[r2SCAN] Co₂NiGe (space group I4/mmm): ΔHf = -0.02 eV atom⁻¹
[r2SCAN] Rb₃KZn₂Sn₂ (space group Pm): ΔHf = -0.24 eV atom⁻¹
[r2SCAN] Sr2Rh3Ga5 (space group Ibam): ΔHf = -0.67 eV atom⁻¹
[r2SCAN+U] weberite-type Ba₂U₂O₇: ΔHf = -3.54 eV atom⁻¹ [experimental value: Ba2U2O7 (phase not stated): formation enthalpy -3740 kJ/mol (298.15 K, solution calorimetry)]
[r2SCAN] Ba5In6 (space group P-6m2): ΔHf = -0.56 eV atom⁻¹
[r2SCAN] RbLiBeCl₄ (space group P2₁/m): ΔHf = -1.97 eV atom⁻¹
[r2SCAN+rVV10] C₁₂H₁₀Cl₂CsN₂O₄ (space group P1̄): ΔHf = -0.34 eV atom⁻¹
[r2SCAN] cesium iodate (CsIO₃) (space group R3m): ΔHf = -1.02 eV atom⁻¹ [experimental value: CsIO3 (phase not stated): formation enthalpy -525.9 kJ/mol (298 K)]
[r2SCAN] Ca₃MgIn₂ (space group Cmmm): ΔHf = -0.43 eV atom⁻¹
[r2SCAN] Rh₂PtZn₃ (space group P4/mmm): ΔHf = -0.52 eV atom⁻¹
[r2SCAN] RhIrZn2 (space group Cm): ΔHf = -0.30 eV atom⁻¹
[r2SCAN+U] Rb₂Co₂O₃ (space group Pnma): ΔHf = -1.28 eV atom⁻¹
[r2SCAN] La₂Ce₃PuN₆ (space group C2/m): ΔHf = -1.61 eV atom⁻¹
[r2SCAN] HfTaNi₄ (space group Imma): ΔHf = -0.36 eV atom⁻¹
[r2SCAN+rVV10] KPaCl6 (space group C2/m): ΔHf = -2.24 eV atom⁻¹
[r2SCAN] La₂Ir₅AlB₂ (space group P4/mbm): ΔHf = -0.63 eV atom⁻¹
[r2SCAN+U] CuFeF5 (space group P-1): ΔHf = -2.27 eV atom⁻¹
[r2SCAN] Y₄Mg₃Ni₂ (space group P2/m): ΔHf = -0.24 eV atom⁻¹
[r2SCAN] In₆SnBi (space group P4/mmm): ΔHf = 0.06 eV atom⁻¹
[r2SCAN] Sr2Pt4AgGa3 (space group P-4m2): ΔHf = -0.81 eV atom⁻¹
[r2SCAN] LaNi₂Zn (space group R3̄m): ΔHf = -0.36 eV atom⁻¹
[r2SCAN] CaReO₃ (space group Imm2): ΔHf = -2.27 eV atom⁻¹
[r2SCAN+rVV10] LiBaAs (space group P6̄m2): ΔHf = -1.15 eV atom⁻¹
[r2SCAN] Ba4Ag2Zn (space group I4/mmm): ΔHf = -0.15 eV atom⁻¹
[r2SCAN+rVV10] CsTlPbS2 (space group C2/m): ΔHf = -0.76 eV atom⁻¹
[r2SCAN+rVV10] Ba₂AgO₂Cl (space group R3̄m): ΔHf = -2.28 eV atom⁻¹
[r2SCAN+rVV10] C18H10F6 (space group P-1): ΔHf = -0.34 eV atom⁻¹
[r2SCAN] KLiRu2O8 (space group C2/m): ΔHf = -1.18 eV atom⁻¹
[r2SCAN+U] AgTi(SO₄)₂ (space group C2/m): ΔHf = -1.78 eV atom⁻¹
[r2SCAN] ScZrFeNi (space group F4̄3m): ΔHf = -0.20 eV atom⁻¹
[r2SCAN+rVV10] C₁₂H₂₄MnN₆O₈ (space group P1̄): ΔHf = -0.51 eV atom⁻¹
[r2SCAN+rVV10] Hg₃NpSe₂Cl₆ (space group C2/m): ΔHf = -1.22 eV atom⁻¹